Formula  Symmetry  Functional  Remark  Mixing energy relative to Hf$_{2}$ZrTiO$_{8}$ and Ge$_{2}$ZrTiO$_{8}$ in the P2/m structure [meV/atom]
HfGeZrTiO$_{8}$  Pm, monoclinic  vdW-DF-C09  doubtful: it includes the strain energy of another functional's geometry  5.870